Simulation summary

SevenNet-0 (machine-learned potential) run on monoclinic dicopper tin trisulfide, (001) biaxial strain, ε = -1.2% finished: energy relative to the unstrained cell = 1.705 meV/atom, mean in-plane stress, positive in tension = -1.117 GPa